[r²SCAN shifted to the HSE06 gap] LiNpNSe (R-3m, No. 166): n∞ = 2.81, high-frequency dielectric constant = 7.87, RI at 589 nm = 3.53, static electronic birefringence = 0.232, birefringence Δn at 589 nm = 0.868, threshold energy for direct absorption of 1 per micrometer = 2.10 eV
[r²SCAN shifted to the HSE06 gap] Zn2SnS4 (I-42m, No. 121): n∞ = 2.37, high-frequency dielectric constant = 5.62, RI at 589 nm = 2.51, static electronic birefringence = 0.007, birefringence Δn at 589 nm = 0.007, νd = 11
[r²SCAN+rVV10 shifted to the HSE06 gap] Tl2TeBr6 (P4/mnc, No. 128): n∞ = 2.44, high-frequency dielectric constant = 5.94, RI at 589 nm = 2.68, static electronic birefringence = 0.010, birefringence Δn at 589 nm = 0.011, νd = 6.1
[r²SCAN+rVV10 shifted to the HSE06 gap] C5H8N2O3 (P21, No. 4): n∞ = 1.64, high-frequency dielectric constant = 2.70, RI at 589 nm = 1.66, static electronic birefringence = 0.255, birefringence Δn at 589 nm = 0.276, νd = 50
[r²SCAN+rVV10 shifted to the HSE06 gap] Tl2NdSmS4 (P2/m, No. 10): n∞ = 2.58, high-frequency dielectric constant = 6.67, RI at 589 nm = 2.77, static electronic birefringence = 0.037, birefringence Δn at 589 nm = 0.048, threshold energy for direct absorption of 1 per micrometer = 3.02 eV
[r²SCAN shifted to the HSE06 gap] Ba3Y2O6 (Pbam): n∞ = 1.94, high-frequency dielectric constant = 3.78, RI at 589 nm = 1.98, static electronic birefringence = 0.024, birefringence Δn at 589 nm = 0.027, νd = 35
[r²SCAN+rVV10 shifted to the HSE06 gap] C28H34CuN4O6 (P-1, No. 2): n∞ = 1.66, high-frequency dielectric constant = 2.77, RI at 589 nm = 1.69, static electronic birefringence = 0.179, birefringence Δn at 589 nm = 0.197, νd = 35
[r²SCAN shifted to the HSE06 gap] magnesium aluminum oxide (Pnma, No. 62): n∞ = 1.68, high-frequency dielectric constant = 2.83, RI at 589 nm = 1.70, static electronic birefringence = 0.025, birefringence Δn at 589 nm = 0.026, νd = 68; vs experiment: MgAl2O4 (Fd-3m): electronic permittivity 3 (from n squared); MgAl2O4 (spinel, Fd-3m): refractive index 1.72 (visible light)
[r²SCAN+rVV10 shifted to the HSE06 gap] Na3Sr2EuSb2As (Amm2, No. 38): n∞ = 2.66, high-frequency dielectric constant = 7.09, RI at 589 nm = 2.94, static electronic birefringence = 0.085, birefringence Δn at 589 nm = 0.296, threshold energy for direct absorption of 1 per micrometer = 1.46 eV
[r²SCAN+rVV10 shifted to the HSE06 gap] BaCe2Si2S8 (Cc, No. 9): n∞ = 2.07, high-frequency dielectric constant = 4.30, RI at 589 nm = 2.12, static electronic birefringence = 0.048, birefringence Δn at 589 nm = 0.052, νd = 36
[r²SCAN+rVV10 shifted to the HSE06 gap] C13H9BrO (P-1, No. 2): n∞ = 1.85, high-frequency dielectric constant = 3.41, RI at 589 nm = 1.91, static electronic birefringence = 0.445, birefringence Δn at 589 nm = 0.516, νd = 18
[r²SCAN shifted to the HSE06 gap] Cr4Se3S3 (R3, No. 146): n∞ = 3.48, high-frequency dielectric constant = 12.1, RI at 589 nm = 3.61, static electronic birefringence = 0.043, birefringence Δn at 589 nm = 0.319, threshold energy for direct absorption of 1 per micrometer = 1.25 eV